Simulation summary

With DFT-r2SCAN, we obtain for a neutral Cu-on-Al antisite (Cu_Al) (site 1 of 4) in Al8Cu3Co3 (P-1) (28-atom supercell) a density of electronic states g(E) within roughly 0.4 eV on either side of the Fermi level of 0.408 states/eV per atom.
With DFT-r2SCAN, we obtain for In2Ir (Fm-3m) a density of electronic states g(E) within roughly 0.2 eV on either side of the Fermi level of 0.472 states/eV per atom and an average electron speed at the Fermi level of 8.615 10⁵ m/s.
Calculations on the (001) ScSe2 surface (C2/m) (15.7 Å thick film) with DFT-HSE06 yield a calculated band gap of 1.51 eV.
Calculations on an isolated sheet of ZnYPS with r2SCAN+D3(BJ)-ATM yield an ionization energy of 6.48 eV.
Calculations on a (110) film of RuIr8 (about 12 Å thick ({100} on the underlying cubic axes)) with HISS yield an electron work function of 5.83 eV.
Calculations on Ge-site Sn (Sn_Ge) in Rh6CaGe3Sb (P-6m2) (1 of 9 replaced) with BEEF-vdW yield a density of electronic states g(E) within roughly 0.4 eV on either side of the Fermi level of 0.412 states/eV per atom.
With HSE12s, we obtain for Cu2Ag7 (C2/m) a density of electronic states g(E) within roughly 0.2 eV on either side of the Fermi level of 0.228 states/eV per atom.
Calculations on Be2CdS3 (Cc) with MS2 (remark: doubtful: it includes the strain energy of another functional's geometry) yield an E_form of -0.96 eV per atom.
Calculations on the (100) AlIr2ZrCa surface (I-4m2) (6.3 Å thick film) with DFT (LDA) (remark: doubtful: it includes the strain energy of another functional's geometry) yield an E_surf of 1.80 J/m².
Calculations on Zn-site Mg (Mg_Zn) (site 2 of 4) in Zn4Cd4S3Se5 (P3m1) (1 of 12 replaced) with DD-r2SCANH yield a calculated largest energy gap near the Fermi level of 2.247 eV and a calculated gap between the highest occupied and lowest unoccupied levels of 2.247 eV.
With DFT (LDA), we obtain for Si-site Mo (Mo_Si) in sinoite (Si2N2O) (1 of 24 replaced) (remark: doubtful) a calculated largest energy gap near the Fermi level of 2.004 eV.
With DFT-r2SCAN, we obtain for the (010) Lu2S2Te surface (Immm) (13.1 Å thick film) an E_surf of 0.47 J/m².